DFT results

At the rev-vdW-DF2//r²SCAN+rVV10 level, the reaction GeCl4(g) → GeCl3* + Cl* (dissociative adsorption; GeCl3 goes to the Sn atom and Cl to the Ge atom) at neighbouring atoms of two dimers in one row (bare Ge and bare Sn) on otherwise H-saturated Ge(001)(2×1) (2.56 nm² surface cell) (remark: r2SCAN+rVV10 missed its lab check on barriers; a lower path may exist) shows a barrier height referenced to the adsorbed state of 0.28 eV, a ΔETS with reactants at infinite separation as reference of -0.14 eV, an energy barrier of the reverse step of 1.93 eV and an Ea,overall (largest energy increase from any state to a later one) of 0.28 eV.